Simulation summary

formula & space group & case & functional & result \\
\hline
Rh2CoGe & I4/mmm & in the unit cell of Rh2CoSn & MVS & density of states within about 0.2 eV of the Fermi level 1.085 states/eV per atom; mean Fermi velocity 2.459 10⁵ m/s; spin polarisation near the Fermi level -69.91 %; largest spin moment on one atom 2.204 μB \\
Mn2AlZn & P4/mmm & - & LDA & density of states within about 0.2 eV of the Fermi level 0.642 states/eV per atom; mean Fermi velocity 2.788 10⁵ m/s; spin polarisation near the Fermi level -54.45 %; largest spin moment on one atom 2.067 μB; magnetocrystalline anisotropy (positive for an easy axis) -0.049 meV/atom; magnetocrystalline anisotropy per volume (positive for an easy axis) -0.652 MJ/m³ \\
Ca2Al3Ga5 & Amm2 & +3% biaxial strain in the (010) plane, other dimensions held & optPBE-vdW & density of states within about 0.2 eV of the Fermi level 0.253 states/eV per atom; energy relative to the unstrained cell 13.23 meV/atom; mean in-plane stress, positive in tension 3.258 GPa \\
MoCo2NiSi5 & Cm & +1% strain applied along the [001] axis & r²SCAN & density of states within about 0.2 eV of the Fermi level 0.113 states/eV per atom; energy relative to the unstrained cell 1.023 meV/atom; uniaxial stress, positive in tension 2.425 GPa \\